Computed values

the Σ67 (972)[-111] symmetric tilt grain boundary in bcc W
functional: DFT (r2SCAN)
remark: not checked against measurements
interfacial work of separation: 4.88 J m-2

one Ag atom on free-standing monolayer InSe with one Se vacancy in the upper face, at the transition state for passing through
functional: r²SCAN+rVV10
height above the mid-plane of the sheet: -1.78 angstrom
net Bader charge of Ag: 0.15 e
Hirshfeld spin moment of Ag: 0.02 μB
total spin moment of the cell: 1 μB
shortest Ag–Se interatomic distance: 2.60 angstrom
shortest Ag–In interatomic distance: 2.67 angstrom

Si(100)(2×1)-Cl, one Cl atop each dimer atom, etch step (*Si)SiCl3 + Cl2(g) → *SiCl + SiCl4(g) (Cl2 breaking the last Si-Si back bond; once the site has reacted with 2 Cl2; Ge in place of one of the site's Si neighbours), cell area 1.18 nm²
functional: r²SCAN+rVV10
remark: not checked against measurements; includes the strain of a crowded layer
overall reaction energy, separated reactants to separated products: -4.53 eV

gas-phase ion-pair dissociation e⁻ + TiFCl → TiF⁺ + Cl⁻ + e⁻
functional: B2GP-PLYP-D3(BJ)//ωB97X-D3(BJ)
remark: not checked against measurements
thermochemical onset at 0 K: 8.38 eV

breaking of the Ga-O bond in a cluster model of Ga2O3, Ga(OH)F(H2O)-OGa(OH)2(H2O), on reaction with OH⁻ in the aqueous phase, microsolvated by 3 additional H2O, c(etchant) = 1 mol/L, bond hydrolysis
functional: LC-ωPBE-D3(BJ)/SMD//B3LYP-D4
remark: this method missed its lab check; the change with temperature is unreliable; the metal has fewer neighbors than in many solids, so may react far more easily than its film; the metal may hold too few waters; ωB97M-V's barriers on metals are below measured ones; forms with a further bridge, which can be much lower, were left out
log10(k_Eyring/s⁻¹) per bond at 80 °C with 1 mol/L etchant: 9.0

a free-standing (101) film of 6 cation layers cut from polar orthorhombic (Pca21) HfO2, polar axis c, 1×2 cell, with 1 × (O²⁻ added on the positive face and O²⁻ taken off on the negative face) per 73 Å² cell
functional: one-shot HSE06 on r²SCAN+rVV10 orbitals and geometries
remark: not checked against measurements
surface energy σ (mean of both faces): 1.73 J m-2
E_rel (reference: bulk monoclinic P21/c): 726.6 meV per cation
bulk energy difference ΔE, parent phase minus monoclinic (P21/c) phase: 71.9 meV per cation
energy change ΔE on adding charges to the faces of the bare film, per pair (negative if exothermic): -1.852 eV
ionization potential change ΔI compared with the bare slab (bulk valence band top to vacuum level, both faces averaged): 0.14 eV

monoclinic (P21/c) Hf0.5Zr0.5O2 with Y on 6.25% of the cation sites and compensating vacancies on 1.56% of the O sites, clamped to the polar phase's (001) plane at -1% biaxial strain, in its own lowest orientation, one quasi-random Hf15Zr15Y2O63 cell
functional: r²SCAN+rVV10
remark: not checked against measurements
average clamped static dielectric constant: 17.6
static permittivity normal to the film at fixed strain, with its long axis along the film's normal and its twofold axis in the film's plane: 15.3
average high-frequency dielectric constant ε∞: 4.67
lowest eigenvalue of the clamped static dielectric tensor: 15.0
intermediate principal value of the clamped static dielectric tensor: 18.6
highest principal static relative permittivity at constant strain: 19.2

ethylenediamine-promoted Si–O bond hydrolysis of the SiO2 cluster model Si(OSiH3)F2-OSiH3 in water, 3 extra explicit H2O, [etchant] = 1 M, associative pathway
functional: r²SCAN-D4/SMD//B3LYP-D4
remark: this method missed its lab check; the change with temperature is unreliable
log10(k_Eyring/s⁻¹) per bond at 80 °C with 1 mol/L etchant: 6.0

reaction Ru(PhEt)(chd)* + O* → Ru(cyclo[CH2CHCHCHCHCH])(PhEt)* + OH* on Ru(0001) precovered with 7.5 O per nm², 1.59 nm² cell, PhEt: ethylbenzene, chd: 1,3-cyclohexadiene
functional: optB88-vdW//rev-vdW-DF2
remark: the same calculation in rev-vdW-DF2 missed its lab check on clean surfaces' barriers
reaction barrier referenced to the separately adsorbed reactants: 0.78 eV

bare GaN(0001)-2×2 surface with Ga adatoms, reaction GeH4(g) → GeH3* + H* (dissociative adsorption; GeH3 goes to the Ga rest atom and H to the Ga adatom) at an adatom and the nearest rest atom (bare Ga and bare Ga), surface supercell of 1.05 nm²
functional: transition-state theory on RPBE//r²SCAN+rVV10
remark: r2SCAN+rVV10 missed its lab check on barriers
log10(rate/s⁻¹) per free site from the gas at 1 Torr, 700 °C: -0.3
log10(rate/s⁻¹) per free site from the gas at 1 Torr, 900 °C: 0.5
log10(rate/s⁻¹) per free site from the gas at 1 Torr, 1100 °C: 1.0

wurtzite AlN with Sr on 4.17% of the cation sites and Ti on 4.17% of the cation sites, stress-free, one quasi-random Al44Sr2Ti2N48 cell, single domain
functional: DFT (r2SCAN)
remark: the same calculation in r2SCAN+rVV10 missed its lab check
piezoelectric strain constant d33: 6.3 pm/V
piezoelectric strain constant d31: -2.4 pm/V
piezoelectric strain constant d15: -3.0 pm/V
effective thin-film piezoelectric constant d33,f, clamped in plane, along c: 4.75 pm/V

4H-carborundum, O_i-Si_C associate, 4H polytype, charge +2, C1 symmetry, atom: the defect's Si, with 1 O, 2 C and 3 Si as neighbours
functional: DFT (r2SCAN)
on-site IFC along the stiffest principal axis (rest of the lattice fixed): 33.2 eV/Å²
on-site IFC (intermediate axis, other atoms fixed): 26.0 eV/Å²
on-site IFC (softest axis, other atoms fixed): 11.5 eV/Å²

hydrogen loss from adsorbed CH3OH (CH3OH* → CH2OH* + H*) on the Ni/Si-terminated NiSi(010) slab with bulk axes b < a < c
functional: RPBE//rev-vdW-DF2
activation barrier relative to the adsorbed reactant: 1.44 eV
transition-state energy relative to the gas-phase reactant: 1.22 eV

amorphous In-Ga-Zn-O (In:Ga:Zn = 3:2:1), O atom (bonded to 1 In, 1 Ga and 1 Zn at 1.82 to 2.07 Å), defect-free, melt-quenched sample 2
functional: HSE06 on r²SCAN geometries
remark: such values missed their lab check; a learned potential made the glass
¹⁷O quadrupole coupling C_Q (eQV_zz/h): 3.94 MHz

bilayer of α-In2Se3-type In2S3 (fourfold side down) sliding from AbBcA BcCaB to AbBcA CaAbC stacking, stacking written from the bottom layer up, anion sites capitalized
functional: rev-vdW-DF2
remark: not checked against measurements; rough, as the gap is nearly or fully closed; a layer's own planes slip at some shifts, so it may keep its form only by symmetry; sensitive to the choice of valence shells
interlayer binding energy (in AbBcA BcCaB stacking): 16.59 meV/Å²
peak interlayer shear stress (out of AbBcA BcCaB stacking): 398 MPa

clean β-Si3N4(0001) surface, band of the Si-N stretch of N bonded to Hf and two Si (mixed with the Hf-N stretch of N bonded to Hf and two Si; skeletal bend at Si bonded to four N; one mode per cell) at the reacting site after the step Hf(NEtMe)4 → Hf(NEtMe)3* + NEtMe*, simulation cell of 1.5 nm²
functional: r²SCAN+rVV10
remark: such values missed their lab check in r2SCAN+rVV10; the product may have lower forms; less sure, as it couples to atoms that were held
ω_harm: 772 cm^-1
ν̃_harm with H replaced by ²H: 772 cm^-1